First-principles data

clean GaAs(111)A-2×2, neutral Sn atom on Ga's site, 1.66 nm² cell by HSE06-D3(BJ)//r2SCAN+rVV10 (remark: r2SCAN+rVV10 missed its lab check) → ΔE_seg, 5th atomic layer → surface layer (< 0 if favourable) -0.46 eV, segregation energy, E(atomic layer 3) − E(atomic layer 5) -0.21 eV